First-principles data

compound	system	method	remark	thermodynamic threshold energy at 0 K [eV]
gas-phase dissociative ionization e⁻ + MgCp2(NH3) → MgCp2 + NH3⁺ + 2 e⁻	-	B2GP-PLYP-D3(BJ)//ωB97X-D3(BJ)	not checked against measurements	10.40
gas-phase dissociative electron attachment e⁻ + Ge(OH)(OtBu) → Ge(OH) + OtBu⁻	-	CCSD(T)//ωB97X-D3(BJ)	not checked against measurements	2.26
gas-phase dissociative ionization e⁻ + Ge(hmds)(OH) → Ge(hmds) + OH⁺ + 2 e⁻	hmds: bis(trimethylsilyl)amido	PBE0-D3(BJ)//ωB97X-D3(BJ)	not checked against measurements	17.18
the gas-phase dissociative ionization e⁻ + RhCp(PH3) → RhCp + PH3⁺ + 2 e⁻	-	CCSD(T)//ωB97X-D3(BJ)	not checked against measurements; a ground state's spin is unsure	11.45
gas-phase dissociative ionization e⁻ + Ni(NMe2)2 → Ni(NMe2) + NMe2⁺ (rearranged) + 2 e⁻	-	CCSD(T)//ωB97X-D3(BJ)	not checked against measurements; a ground state's spin is unsure; spin-contaminated	8.78
gas-phase ion-pair formation e⁻ + GeMe3(NCO) → GeMe3⁺ + NCO⁻ + e⁻	-	CCSD(T)//ωB97X-D3(BJ)	not checked against measurements	7.37
gas-phase dissociative ionization e⁻ + Ti(CH2Ph)Cl3 → TiCl3⁺ + CH2Ph + 2 e⁻	-	PBE0-D3(BJ)//ωB97X-D3(BJ)	not checked against measurements	10.76
gas-phase dissociative ionization e⁻ + Ir(NMe2) → Ir + NMe2⁺ (rearranged) + 2 e⁻	-	CCSD(T)//ωB97X-D3(BJ)	not checked against measurements	8.62
gas-phase dissociative ionization e⁻ + SiF2(SMe) → SiF2 + SMe⁺ (rearranged) + 2 e⁻	-	B2GP-PLYP-D3(BJ)//ωB97X-D3(BJ)	not checked against measurements	9.56
the gas-phase dissociative ionization e⁻ + MnCp(CO)2(N2) → MnCp(CO)(N2) + CO⁺ + 2 e⁻	-	B2GP-PLYP-D3(BJ)//ωB97X-D3(BJ)	this method's mean absolute error is over its lab check's limit; the double hybrid and the other functionals disagree; a ground state's spin is unsure; spin-contaminated	17.12
gas-phase dissociative electron attachment e⁻ + BMe2(acac) → BMe(acac) + CH3⁻	acac: acetylacetonato	r²SCAN-D4//ωB97X-D3(BJ)	not checked against measurements	2.16
the gas-phase dissociative electron attachment e⁻ + ScEt2(NH2) → ScEt(NH2)⁻ + C2H5	-	B2GP-PLYP-D3(BJ)//ωB97X-D3(BJ)	not checked against measurements	2.13